First-principles data

According to DFT-r2SCAN, an O atom (bonded to 2 In and 1 Ga; 3.71 Å from the defect) at interstitial H (charge -1; as H on metal; nearest metals In at 1.9 Å, In at 1.9 Å, Ga at 2.3 Å, In at 3.2 Å and Ga at 3.3 Å) in a-InGaO (In:Ga = 2:1) (remark: not checked against measurements; a learned potential made the glass; usually not the lowest form at this charge; without the cell's charged background, about 0.2 eV higher per unit of positive charge; with the core hole its sign may differ) has an initial-state O 1s core-level binding energy shift relative to the O average in the defect-free film of -0.56 eV and an initial-state oxygen 1s core-electron binding energy minus that of the same atom without the defect of 0.13 eV.